Formula; Case; Method; Remark; Change in adsorption energy relative to the clean surface (positive = weaker binding) [eV]
H₂O coadsorbed with EtCp on Mo(110) (EtCp preadsorbed at 2.3 nm⁻²); 1.75 nm² cell; r²SCAN+rVV10//rev-vdW-DF2; "the same calculation in rev-vdW-DF2 missed its lab check on clean surfaces; the clean surface's cell may differ in width"; 0.32
CH2 adsorbed on Ru(0001) precovered with 1.9 (MeCp) per nm²; 1.59 nm² cell; r²SCAN+rVV10//rev-vdW-DF2; "the same calculation in rev-vdW-DF2 missed its lab check on clean surfaces; the clean surface's cell may differ in width"; 0.12